B2 CaCd (Pm-3m): calculated and measured properties

Lattice constant a. Calculations give 3.77 Å with DFT-PBEsol, 3.844 Å with DFT-PBE and 3.816 Å with DFT-r2SCAN. In the lab it is 3.83 Å (bcc).